Simulation summary

With HSE06, we obtain for Pt₂Ge₂TeS (P2₁, monoclinic) (at 5 GPa) a computed band gap of 0.8 eV. With HSE06, we obtain for Pb₂SrBa₃S₈ (C2, monoclinic) a computed band gap of 2.6 eV.